Calculated properties

Lu4FeCo3C4 in P4_2/mmc, No. 131; r²SCAN; density 9.45 g/cm³; energy above competing phases 17 meV/atom; cohesive energy 5.94 eV/atom; states at Fermi level 0.26 per eV per atom